Calculated properties

crystal  space group  case  method  result
Ge1 O4 Si1  Pc, #7  (010) surface, slab thickness = 14.1 Å  DFT-PBEsol  mean distance to the nearest neighbour 1.647 Å; distance between the film's outermost nuclei 13.36 Å; shortest distance between two atoms 1.620 Å
Fe1 Mn1 S1 Se1  R3m, #160  (11-20) surface, slab thickness = 5.2 Å  DFT-PBEsol  mean distance to the nearest neighbour 2.250 Å; distance between the film's outermost nuclei 3.523 Å; shortest distance between two atoms 2.094 Å
Co2 Fe1 Si1  Fm-3m, #225  (110) surface, slab thickness = 6.0 Å  DFT-PBE  mean distance to the nearest neighbour 2.387 Å; distance between the film's outermost nuclei 4.070 Å; shortest distance between two atoms 2.339 Å
RuAl2  -  (10-10) film, about 15 Å thick ({211} on the underlying cubic axes), with Mg for the outermost Al  DFT-PBEsol  mean distance to the nearest neighbour 2.524 Å; height between the outermost atoms 14.47 Å; distance from a replaced site to the nearest atom of the rest of the film 2.639 Å
Al1 Nb4 Te8  F-43m, #216  (001) surface, slab thickness = 16.9 Å  DFT-PBE  mean distance to the nearest neighbour 2.704 Å; distance between the film's outermost nuclei 14.51 Å; shortest distance between two atoms 2.653 Å
C2 Nb1 Ta1  C2/m, #12  (010) surface, slab thickness = 9.5 Å  DFT-PBE  mean distance to the nearest neighbour 2.169 Å; distance between the film's outermost nuclei 7.936 Å; shortest distance between two atoms 2.089 Å
Mo2 W1  P-3m1, #164  (10-10) surface, slab thickness = 3.8 Å  DFT-PBEsol  mean distance to the nearest neighbour 2.441 Å; distance between the film's outermost nuclei 2.207 Å; shortest distance between two atoms 2.327 Å
O4 Ti1 Zr1  I-4m2, #119  (100) surface, slab thickness = 3.9 Å  DFT-PBEsol  mean distance to the nearest neighbour 1.895 Å; distance between the film's outermost nuclei 3.204 Å; shortest distance between two atoms 1.780 Å